Calculated properties

Within B2GP-PLYP-D3(BJ)//ωB97X-D3(BJ), the gas-phase dedimerization of (CuF)2 to 2 CuF (remark: not checked against measurements) is found to have a 0 K bond dissociation energy of 1.91 eV.
the gas-phase dissociation Si(CH2SiMe3)F3 → Si(CH2SiMe3)F2 + F was studied in r2SCAN-D4//ωB97X-D3(BJ) (remark: not checked against measurements), where its 0 K bond dissociation energy equals 6.87 eV.
the MoO₂ + H channel of gas-phase MoO₂H dissociation was studied in PBE0-D3(BJ)//ωB97X-D3(BJ) (remark: not checked against measurements), where its 0 K bond dissociation energy equals 2.92 eV.
the gas-phase dissociation HfF2(NMe2)2 → HfF(NMe2)2 + F was studied in B2GP-PLYP-D3(BJ)//ωB97X-D3(BJ) (remark: not checked against measurements), where its 0 K bond dissociation energy equals 6.97 eV.
the gas-phase dissociation AlPhCl2 → AlCl2 + Ph was studied in r2SCAN-D4//ωB97X-D3(BJ) (remark: not checked against measurements), where its 0 K bond dissociation energy equals 3.72 eV.
the gas-phase dissociation AlH(vinyl) → AlH + C2H3 was studied in CCSD(T)//ωB97X-D3(BJ) (remark: not checked against measurements), where its 0 K bond dissociation energy equals 2.30 eV.
the gas-phase dissociation SiH3(Me-amd) → SiH3 + Me-amd (Me-amd: N,N'-dimethylacetamidinato) was studied in B2GP-PLYP-D3(BJ)//ωB97X-D3(BJ) (remark: not checked against measurements), where its 0 K bond dissociation energy equals 3.99 eV.
the gas-phase dissociation C2F3Br → CFBr + CF2 (parent molecule: bromotrifluoroethylene) was studied in PBE0-D3(BJ)//ωB97X-D3(BJ) (remark: not checked against measurements), where its 0 K bond dissociation energy equals 3.88 eV.